- ordered Sc0.25In0.75N (Cm, no. 8): DFT-PBE hole mass (harmonic mean over directions) 0.303 m_e
- ordered In0.5Ga0.5S (P-6m2, no. 187): PBE+D3(BJ) hole mass (harmonic mean over directions) 0.351 m_e
- ordered WS1.25Se0.75 (P3m1, no. 156), biaxial ε∥ = -1%, (0001) plane: DFT (LDA) hole mass (harmonic mean over directions) 0.889 m_e
- Bi2GeTe4 (R-3m, no. 166), at 4.5 GPa: DFT-r2SCAN hole mass (harmonic mean over directions) 0.028 m_e
- MgZn2O3 (P3m1): DFT-PBE hole mass (harmonic mean over directions) 0.815 m_e
- lead niobium tin oxide (Pb3Nb2SnO9) (Pm, no. 6): DFT-r2SCAN (remark: doubtful) hole mass (harmonic mean over directions) 1.639 m_e
- ruthenium iron carbide (RuFe3C4) (R3, no. 146), under biaxial strain of -2.25% in the (11-20) plane, other dimensions fixed: AM05 (remark: doubtful: the gap is so narrow that the bands may be inverted) hole mass (harmonic mean over directions) 2.483 m_e
- indium aluminum sulfide (InAlS3) (R-3, no. 148): DFT-PBE hole mass (harmonic mean over directions) 0.712 m_e
- ordered Cr2S1.5Se1.5 (R3, no. 146), uniaxially strained by +0.8% along [0001]: DFT-r2SCAN hole mass (harmonic mean over directions) 0.435 m_e, largest spin moment on one atom 2.983 μB, energy relative to the unstrained cell 0.326 meV/atom, uniaxial stress, positive in tension 0.728 GPa
- tin sulfide (SnS), isolated sheet: GLLB-SC (remark: doubtful) hole mass (harmonic mean over directions) 0.181 m_e
- Cd4Mn2Se3Te3 (Pm): RPBE (remark: doubtful: the gap is so narrow that the bands may be inverted) hole mass (harmonic mean over directions) 0.141 m_e
- Mg5S3SeTe (Imm2, no. 44): DFT (LDA) (remark: doubtful) hole mass (harmonic mean over directions) 0.609 m_e
- silver gallium aluminum sulfide (Ag2GaAlS4) (I-4, no. 82): DFT-PBE hole mass (harmonic mean over directions) 0.560 m_e
- barium strontium titanium oxide (BaSrTi2O6) (Pm, no. 6), biaxial ε∥ = +0.8%, (100) plane: TPSS hole mass (harmonic mean over directions) 1.162 m_e
- In4AlN5 (C2/m), -1% biaxial strain in the (001) plane: DFT-PBEsol hole mass (harmonic mean over directions) 0.497 m_e, energy relative to the unstrained cell 2.842 meV/atom, mean in-plane stress, positive in tension -3.735 GPa
- Al3As2Sb (I-4m2, no. 119): PBE+D4 hole mass (harmonic mean over directions) 0.212 m_e, shear modulus (Hill average) 36.60 GPa, Young's modulus (Hill average) 92.53 GPa, elastic constant C11 122.1 GPa, elastic constant C12 26.02 GPa